First-principles data

With SevenNet-0 (machine-learned potential), we obtain for MnFe5GeGa (Amm2) a G_Hill of 41.28 GPa, a VRH Young's modulus of 108.4 GPa, a max. Γ phonon freq. (computed cell) of 242.0 cm⁻¹, a Poisson's ratio (Voigt–Reuss–Hill average) of 0.313, a polycrystalline P-wave velocity of 4.279 km s⁻¹ and a polycrystalline transverse sound velocity of 2.234 km s⁻¹. With MACE-MPA-0 (machine-learned potential), we obtain for SnPdAu2 (I-4m2) a G_Hill of 14.14 GPa, a VRH Young's modulus of 40.65 GPa, a second-order elastic constant C11 of 119.6 GPa, a second-order elastic constant C12 of 103.2 GPa, a second-order elastic constant C13 of 102.2 GPa and a second-order elastic constant C33 of 130.5 GPa.